First-principles data

Crystal & Symmetry & System & Functional & Result \\
\hline
Y$_2$SiSe & #141 & (101) facet, film 10.3 angstroms in thickness & r2SCAN & mean NN distance 2.806 Å; film thickness (nucleus to nucleus) 9.327 Å; shortest interatomic distance 2.706 Å \\
RhZr$_2$Mg & #99 & (110) facet, film 6.8 angstroms in thickness & r2SCAN & mean NN distance 2.784 Å; film thickness (nucleus to nucleus) 4.595 Å; shortest interatomic distance 2.610 Å \\
UOSe & #129 & (100) facet, film 5.7 angstroms in thickness & PBEsol & mean NN distance 2.421 Å; film thickness (nucleus to nucleus) 5.132 Å; shortest interatomic distance 2.112 Å \\
Cu$_2$AuY$_3$Mg$_3$ & #189 & (10-10) facet, film 6.4 angstroms in thickness & r2SCAN & mean NN distance 2.767 Å; film thickness (nucleus to nucleus) 4.961 Å; shortest interatomic distance 2.691 Å \\
Sn$_6$InNi$_4$ & #121 & (001) facet, film 4.7 angstroms in thickness & r2SCAN & mean NN distance 2.630 Å; film thickness (nucleus to nucleus) 4.097 Å; shortest interatomic distance 2.563 Å \\
MnGaB & Cmmm & (100) surface, 8.4 Å film & r2SCAN & mean NN distance 2.073 Å; film thickness (nucleus to nucleus) 7.438 Å; shortest interatomic distance 1.741 Å \\
Ga$_2$Te$_5$ & #36 & isolated sheet, layer count 1 & HSE06+D3 & mean NN distance 2.657 Å; out-of-plane distance between the outermost atoms 4.028 Å; lattice parameter along the a axis 4.149 Å; unit-cell edge length b 16.19 Å \\
ordered Mg$_{0.2}$Cd$_{0.2}$Zn$_{0.6}$Te & #44 & (010) facet, film 8.8 angstroms in thickness & HSE06 & mean NN distance 2.662 Å; film thickness (nucleus to nucleus) 7.365 Å; shortest interatomic distance 2.604 Å \\
CoRuY$_2$ & - & (110) slab, approximately 7 Å thick, with Fe on the outermost Co sites & PBEsol & mean NN distance 2.806 Å; out-of-plane distance between the outermost atoms 4.872 Å; nearest-neighbour separation between a substitutional atom and the host film 2.764 Å \\
YRuSi & P4/nmm & (100) surface, 10.4 Å film & r2SCAN & mean NN distance 2.555 Å; film thickness (nucleus to nucleus) 8.529 Å; shortest interatomic distance 2.391 Å \\
Bi$_4$Ti & #15 & (001) facet, film 4.5 angstroms in thickness & r2SCAN & mean NN distance 2.823 Å; film thickness (nucleus to nucleus) 3.469 Å; shortest interatomic distance 2.485 Å \\
ScZr8 & - & (10-10) film, about 7 Å thick ({11-20} on the underlying hexagonal axes), with Ti for the outermost Zr & PBEsol & mean NN distance 2.803 Å; out-of-plane distance between the outermost atoms 4.623 Å; nearest-neighbour separation between a substitutional atom and the host film 2.698 Å \\
ZrAsS & Immm & (100) surface, 8.9 Å film & r2SCAN & mean NN distance 2.527 Å; film thickness (nucleus to nucleus) 7.785 Å; shortest interatomic distance 2.388 Å \\
Mg$_2$Sr$_3$ & #123 & (101) facet, film 12.3 angstroms in thickness & r2SCAN & mean NN distance 3.607 Å; film thickness (nucleus to nucleus) 11.56 Å; shortest interatomic distance 3.203 Å \\
Zn$_3$AuSr & #107 & (100) facet, film 6.4 angstroms in thickness & r2SCAN & mean NN distance 2.682 Å; film thickness (nucleus to nucleus) 4.250 Å; shortest interatomic distance 2.505 Å \\
Pd$_2$ScMg$_2$ & #164 & (10-11) facet, film 12.7 angstroms in thickness & r2SCAN & mean NN distance 2.693 Å; film thickness (nucleus to nucleus) 11.23 Å; shortest interatomic distance 2.651 Å \\
ordered Zr$_{0.75}$Ti$_{0.25}$Te$_2$ & #166 & isolated sheet, layer count 1 & r2SCAN+D3(BJ) & mean NN distance 2.845 Å; out-of-plane distance between the outermost atoms 3.586 Å; lattice parameter along the a axis 7.895 Å \\
PdBaS$_2$ & - & (110) slab, approximately 11 Å thick, with Pb on the outermost Ba sites & PBEsol & mean NN distance 2.486 Å; out-of-plane distance between the outermost atoms 9.229 Å; nearest-neighbour separation between a substitutional atom and the host film 2.752 Å \\
Bi$_4$ScSbTe$_9$ & #8 & isolated sheet, layer count 1 & r2SCAN+D3(BJ) & mean NN distance 2.999 Å; out-of-plane distance between the outermost atoms 7.612 Å; lattice parameter along the a axis 4.305 Å; unit-cell edge length b 22.49 Å \\
ordered W$_{0.5}$Mo$_{0.5}$S$_{1.5}$Se$_{0.5}$ & #12 & isolated sheet, layer count 1 & r2SCAN+D3(BJ) & mean NN distance 2.422 Å; out-of-plane distance between the outermost atoms 3.269 Å; lattice parameter along the a axis 3.202 Å; unit-cell edge length b 5.546 Å \\
NbHf$_3$VC$_5$ & - & (010) slab, film thickness ~9 Å, plane indexed on the ordered lattice, Ti replacing the outermost Nb atoms & PBEsol & mean NN distance 2.169 Å; out-of-plane distance between the outermost atoms 6.874 Å; nearest-neighbour separation between a substitutional atom and the host film 2.101 Å \\
ordered W$_{0.5}$Mo$_{0.5}$S$_{0.5}$Se$_{1.5}$ & #26 & isolated sheet, number of layers: 2 & HSE06+D3 & mean NN distance 2.447 Å; out-of-plane distance between the outermost atoms 9.903 Å; mean interlayer d-spacing 6.536 Å \\
Sn5As4P & I4/mmm & (001) surface, 14.2 Å film & r2SCAN & mean NN distance 2.792 Å; film thickness (nucleus to nucleus) 11.29 Å; shortest interatomic distance 2.745 Å \\
MnTa$_2$ & #139 & (001) facet, film 4.8 angstroms in thickness & r2SCAN & mean NN distance 2.577 Å; film thickness (nucleus to nucleus) 2.732 Å; shortest interatomic distance 2.577 Å \\